Simulation summary

r²SCAN gives Ag3F4 (I-42d) (remark: without LO-TO splitting) an ω_max(Γ) of 345 cm^-1.
r²SCAN+rVV10 gives DyAgTe2 (P-421m) a constant-volume specific heat capacity at 298 K of 0.186 kJ/(kg K).
r²SCAN gives elpasolite AlF6NaRb2 (#225) (300 K) a median mean free path (MFP) of heat-conducting phonons of 22 nm, a median phonon group velocity (heat-carrying modes) of 2.5 km s⁻¹ and a median phonon scattering time for heat-carrying modes of 8.1 ps.
r²SCAN+U gives CrGeO5Y (#55) a vibrational free energy at 50 K of 74 meV per atom, a vibrational free energy at 100 K of 74 meV per atom, a vibrational free energy at 200 K of 67 meV per atom, a vibrational free energy at 298 K of 53 meV per atom, a vibrational free energy at 600 K of -22 meV per atom and a vibrational free energy at 1000 K of -177 meV per atom.